First-principles data

## unsupported (001) nanosheet comprising 6 cationic layers of orthorhombic Pca21-ZrO2, polar axis [001], 27 Å² surface cell with 1 × (N substituted for O on the P+ surface, H⁺ adsorbed on the P− surface)
HSE06 on r²SCAN+rVV10 geometries results
remark: not checked against measurements; sensitive to the arrangement of H; the k-mesh can miss a band edge
ionisation energy (polarization's positive face): 8.10 eV
ionisation energy (polarization's negative face): 6.60 eV
electron affinity (polarization's positive face): 3.80 eV
electron affinity (polarization's negative face): 2.31 eV
calculated band gap (counting any surface states): 4.30 eV

## isolated MgO(100) slab of 8 cation planes built from the B1 (Fm-3m) phase, 2×2 cell, with 2 × (O replaced by 2 F) on each face per 35 Å² cell
r²SCAN+rVV10 results
remark: the same calculation in HSE06 missed its lab check; the k-mesh can miss a band edge
ionisation energy (from the bulk band edge, mean of both faces): 6.50 eV

## free-standing (01-12)-cut membrane of corundum-structured Ga2O3 (R-3c) comprising 6 cationic layers, Miller indices referred to a 5.0 × 5.0 × 13.4 Å cell, clean surface
r²SCAN+rVV10 results
remark: the same calculation in HSE06 missed its lab check; the k-mesh can miss a band edge
ionisation energy (from the bulk band edge, mean of both faces): 7.26 eV

## unsupported (011) nanosheet comprising 8 cationic layers of orthorhombic Pca21-HfO2, polar along c, peroxide formed by adding 3 O to each face of the 37 Å² cell
one-shot HSE06 on r²SCAN+rVV10 orbitals and geometries results
remark: this method missed its lab check; the k-mesh can miss a band edge
ionisation energy (from the bulk band edge, polarization's positive face): 8.60 eV
ionisation energy (from the bulk band edge, polarization's negative face): 9.85 eV